First-principles data

HSE06 gives hexagonal TaYN2 (P63/mmc) a calculated energy band gap of 0.00 eV.
B1WC gives cubic Na3TeF (Pm-3m) (under an applied pressure of 6 GPa) a calculated energy band gap of 3.97 eV.
AM05 predicts that orthorhombic Al3Ru6TaZr2 (Cmmm) (in the unit cell of Zr2TaRu6In3) has a calculated energy band gap of 0.00 eV.
HSE06 predicts that trigonal Hg2Mg2SSe3 (P3m1) has a calculated energy band gap of 0.96 eV.
MN12-SX predicts that tetragonal Pd2ZrSr (P4/mmm) (-1.5% biaxial strain parallel to (001)) has a calculated energy band gap of 0.00 eV.
As measured, unstrained AgGaSe2 (chalcopyrite, I-42d) has a band gap of 1.83 eV (300 K). HSE06 gives chalcopyrite silver selenogallate (uniaxial strain ∥ [110]: +0.8%) a calculated energy band gap of 1.39 eV.
HSE06 gives AgCo2Al3 (P4/mmm) a calculated energy band gap of 0.00 eV.
MN12-SX gives RuO4 (I-42m) (at 6 GPa) a calculated energy band gap of 3.53 eV.
PBEsol gives monoclinic CoCsSe2 (C2/m) a calculated energy band gap of 0.51 eV.
Measurements on Cu2O (phase not stated) find a band gap of 2.1 eV (direct, formed by oxidation in air at 1000-1030 C). HSEsol gives orthorhombic red copper oxide (Cu2O) (Cmcm) a calculated energy band gap of 2.00 eV.
HISS gives monoclinic Zn2TeCl2 (C2/m) a calculated energy band gap of 0.00 eV.
HISS gives SrCaSn2O6 (Imm2) a calculated energy band gap of 4.76 eV.
OFR2 predicts that hexagonal AlV4C2P (P-6m2) has a calculated energy band gap of 0.00 eV.
DSH gives monoclinic AgLiCsCl2I (P21) a calculated energy band gap of 6.17 eV.
PBEsol+D3 predicts that PSeCl (P3m1) (on the lattice of AsSeCl) has a calculated energy band gap of 0.76 eV.
r2SCAN predicts that cubic HgMgRb2F6 (Fm-3m) has a calculated energy band gap of 3.73 eV.